Calculated properties

| Compound | Space group | Theory | Result |
|---|---|---|---|
| LaNiGeSi | Cmcm | r2SCAN meta-GGA | average partial charge on lanthanum by Bader partitioning 1.49 e; average partial charge on nickel by Bader partitioning -0.69 e; average partial charge on germanium by Bader partitioning -0.76 e; average partial charge on silicon by Bader partitioning -0.04 e |
| Cr₃SBr₇ | No. 156 | r2SCAN+U+rVV10 shifted to the HSE06 gap | theoretical E_onset − Eg 0.24 eV; photon energy at which the direct absorption coefficient reaches 10 μm⁻¹ 2.88 eV; direct absorption coefficient at 589 nm 0.00 per μm; theoretical maximum power conversion efficiency of a 0.5 μm thick solar cell from direct absorption 6.9 % |
| TiTa₂B₂ | No. 127 | r2SCAN meta-GGA | density of states at the Fermi energy 0.58 per eV per atom |
| Ni₂Pt₂Zn₃ | No. 12 | r2SCAN meta-GGA | density of states at the Fermi energy 0.55 per eV per atom |